1. ZrTe5 (space group Cmcm), -1.5% uniaxial strain along [001]: r²SCAN+D3(BJ) longest Zr–neighbour distance in the first coordination sphere 3.010 Å, average lateral strain 0.288 %
2. SrZrO$_{3}$ (space group Cmcm, #63): r2SCAN longest Zr–neighbour distance in the first coordination sphere 2.101 Å
3. Zr$_{2}$CoGe (space group P2$_{1}$/m, #11), +0.5% (010) biaxial strain: r2SCAN longest Zr–neighbour distance in the first coordination sphere 3.061 Å, lattice strain Δd/d$_{0}$ of the (010) planes -0.555 %
4. HfZr$_{7}$ (space group Immm, #71), -1.2% (100) biaxial strain: r2SCAN longest Zr–neighbour distance in the first coordination sphere 3.320 Å, lattice strain Δd/d$_{0}$ of the (100) planes 0.594 %